amorphous InZnO_x (In/Zn = 5/1), Zn atom (bonded to 4 O; 2.59 Å from the defect) at interstitial H (charge -1; as H on metal; nearest metals In at 1.9 Å, In at 2.3 Å, Zn at 2.6 Å, Zn at 2.9 Å and In at 3.2 Å) by HSE06 on r2SCAN geometries (remark: such values missed their lab check; a learned potential made the glass; usually not the lowest form at this charge) => nuclear quadrupole coupling constant C_Q of ⁶⁷Zn 28.1 MHz